At the r²SCAN level, the complex formed by a Sc-for-Hf substitution and the H interstitial in ordered Hf0.5Zr0.5O2 (space group Pc, #7) (polar orthorhombic phase, Hf and Zr in alternate (001) planes, charge 0, C1 symmetry, local vibrational mode: the 3rd highest of 3, a bend or wag of H across its bond to O) (remark: may lie within the host's longitudinal optical band) shows a ¹⁶O → ¹⁸O isotope shift of the harmonic frequency for an O atom 0.97 Å from the defect H atom of -2.9 cm-1.

According to r²SCAN, N on Si's site next to interstitial O in diamond cubic Si (space group Fd-3m) (charge 0, C1 symmetry, local vibrational mode: the 3rd highest of 4) has a harmonic ¹⁴N → ¹⁵N isotope shift for the defect N atom of -16.9 cm-1.

According to r²SCAN, the H interstitial in zinc-blende boron nitride (charge -1, C3v symmetry, local vibrational mode: the highest of 2, mainly a stretch of B-H) (remark: rough, as the stretch pulls hard on its neighbours) has a H→D isotope shift of the defect's harmonic vibrational frequency of -728.8 cm-1, a ν(H)/ν(D) (harmonic, H → D at the defect) of 1.382 and a harmonic isotope shift for ¹¹B → ¹⁰B at a B atom 1.18 Å from the defect's H of 3.4 cm-1.

According to r²SCAN, the complex formed by the N interstitial and the N interstitial in monoclinic hafnium oxide (space group P21/c, #14) (charge +2, at a 3-fold site of O, C1 symmetry, local vibrational mode: the 3rd highest of 4) (remark: its lab check passed, but had no case like this) has a harmonic isotopic shift on replacing both ¹⁴N atoms of the defect with ¹⁵N of -26.1 cm-1 and a ¹⁶O → ¹⁸O isotope shift of the harmonic frequency for an O atom 1.35 Å from the defect N atom of -10.7 cm-1.